Formula & Symmetry & Functional & Total magnetic moment per atom [μ_B/atom] \\
\hline
delafossite YCuO2 & R-3m & DFT-r2SCAN & 0.00 \\
popovite (Cu$_5$O$_2$(AsO$_4$)$_2$) & - & DFT-r2SCAN & 0.00 \\
Ca$_3$RuO$_6$ & R$\bar{3}$ & DFT-r2SCAN & 0.20 \\
La$_2$Mo$_2$O$_7$ & Pnnm & r2SCAN+U & 0.00 \\